Computed values

formula; symmetry; system; theory; remark; result; experimental value
L21 MnCo₂Ge; -; tin substitutional on manganese, site fraction 1/8; PBEsol; -; "a-axis lattice constant 5.699 Å; average bond length at the dopant site (8 nearest neighbors) 2.506 Å; change in cell volume per atom 2.474 %"; -
La2VPt3Si4; P-4m2; -; r2SCAN; -; "a-axis lattice constant 4.263 Å; c lattice constant 10.14 Å"; -
L12 PtNi3; Pm-3m; -; PBEsol; -; a-axis lattice constant 3.599 Å; a = 3.67 Å (cP4)
MgRu₄FeGa₂; P4/mmm; -; PBEsol; not the ground state; "a-axis lattice constant 4.200 Å; c lattice constant 6.054 Å"; -
Ta₅W₂CN₆; P3m1; titanium substitutional on tungsten (site 2 of 2), 16.7% Ti substitution; r2SCAN; -; "a-axis lattice constant 2.934 Å; c lattice constant 20.01 Å; average bond length at the dopant site (6 nearest neighbors) 2.182 Å; change in cell volume per atom -0.383 %"; -
Ag₂GeS₃; Cmc2₁; bromine substitutional on sulfur (next to 1 Ge), site fraction 1/24; r2SCAN; -; "a-axis lattice constant 11.82 Å; b lattice parameter 7.036 Å; c lattice constant 6.542 Å; mean distance between the dopant and the closest atom 2.530 Å; change in cell volume per atom 1.362 %"; -
Ge2ZrTiO6; R3m; Al substituting for Ge (site 2 of 2), 1 in 6; HSE06; -; "a-axis lattice constant 5.630 Å; c lattice constant 14.45 Å; average bond length at the dopant site (3 nearest neighbors) 1.823 Å; change in cell volume per atom 0.098 %"; -
AsS; C2/m; Sb substituting for S, 1 in 24; rVV10; -; "a-axis lattice constant 13.02 Å; b lattice parameter 3.470 Å; c lattice constant 4.335 Å; average bond length at the dopant site (2 nearest neighbors) 2.676 Å; change in cell volume per atom 0.682 %"; -